formula & symmetry & case & method & remark & result & lab value \\
\hline
CaI$_2$ & R$\bar{3}$m & - & r2SCAN+D3(BJ) & - & theoretical band gap E$_g$ 3.91 eV & CaI2 (P-3m1): band gap = 6.0 eV \\
Rh$_2$AgGa$_2$ & P4/mbm & Rh$_{Ag}^{0}$, vs. pure elements, 30 atoms/cell & DFT-r2SCAN & - & formation energy E$_f$ 0.21 eV & - \\
Ta8W & I4/mmm & - & EAM (force field) & - & cell volume per atom 17.7 Å3/atom & - \\
InAlSe2 & R3m & (11-20) surface, 3.7 Å film & DFT-r2SCAN & - & ionization potential (IP) 5.89 eV & - \\
RbCuO$_2$(100) slab & Cmcm & 12.1 Å thin film & DFT-HSE06 & - & electron affinity (EA) 2.31 eV & - \\
Y4C2Te & R-3m & (11-20) surface, 7.4 Å film & DFT-r2SCAN & - & surface formation energy 0.98 J m⁻² & - \\
Sc6Ru5Sn & C2/m & Lu substituting for Sc (9-fold site), 1 in 12 & r2SCAN+SOC & doubtful: it includes the strain energy of another functional's geometry & ΔE$_{sub}$ 0.36 eV & - \\
GdZnPO(11$\bar{2}$0) slab & R$\bar{3}$m & 3.9 Å thin film & DFT-HSE06 & - & maximum local spin moment 6.853 Bohr magnetons & - \\
Hf$_3$MnIr$_2$(110) slab & P4/mmm & 9.2 Å thin film & DFT-HSE06 & - & net magnetic moment μ 0.30 μ_B/atom & - \\
Zr$_4$Ni$_4$LiAg & P4/m & - & PBEsol+DMFT & - & largest persistent d-electron local moment in the paramagnet 0.034 Bohr magnetons; largest instantaneous d-electron local moment 1.036 Bohr magnetons; quasi-particle mass in units of the bare band mass 1.068 & - \\
ZrRhGa(10$\bar{1}$0) slab & P$\bar{6}$2m & 12.5 Å thin film & vdW-DF2 & doubtful: it includes the strain energy of another functional's geometry & surface formation energy 1.45 J m⁻² & - \\
ZrSSe & Pmn2$_1$ & - & r2SCAN+D3(BJ) & - & electron effective mass m* 0.68 m₀ & - \\
RhCo & - & (110) film, about 9 Å thick ({100} on the underlying cubic axes) & HISS & doubtful & work function φ 4.14 eV & - \\
Sc$_6$ZnTe$_2$ & P$\bar{6}$2m & - & DFT (LDA) & - & average DOS within approximately ±0.2 eV of the Fermi level 1.316 states/eV per atom & - \\
ordered Cd$_2$Sn$_{2.5}$Ge$_{0.5}$O$_8$ & P$\bar{1}$ & V$_{O}^{0}$ (site 7 of 8), 26-atom supercell & DFT-HSE06 & - & greatest distance moved by any host atom 0.217 Å & - \\
CuIn$_4$AlO$_8$ & F$\bar{4}$3m & V$_{In}^{0}$, vs. pure elements, 28 atoms/cell & DFT-PBEsol & - & formation energy E$_f$ 3.34 eV & - \\